{"formula": "orthorhombic Sb₂Se₃", "sg": "Pnma", "case": "W at an interstitial site (Wᵢ)", "xc": "r2SCAN+rVV10", "Bader charge on W for defect charge state q = -3 [e]": 0.71}